Computed values

Within TASK, BeSiSb2(110) in #122 (10.2 Å film) is found to have an electron affinity of 4.45 eV.
The (010) surface of Ge3O4 in Pbam (12.5 Å film) was studied in hybrid DFT (HSE06), where its electron affinity equals 3.58 eV.
Within SCAN+rVV10, ordered GaP0.5Sb0.5(11-20) in #156 (10.2 Å film) is found to have an electron affinity of 3.95 eV.
rock-salt SrS(001) (17.9 Å film) was studied in DFT (LDA), where its electron affinity equals 2.51 eV.
ordered In0.5Al0.5Se(001) in #15 (22.1 Å film) was studied in TASK, where its electron affinity equals 3.38 eV.
Within hybrid DFT (HSE06), ordered TlBr0.8I0.2(110) in #139 (13.3 Å film) is found to have an electron affinity of 2.45 eV.
Within DFT (r2SCAN), Zn4BeS3Te2(11-20) in #160 (5.9 Å film) is found to have an electron affinity of 3.64 eV.
A (110) film of ZrO2 (about 7 Å thick) was studied in DFT-PBEsol, where its electron affinity equals 2.66 eV.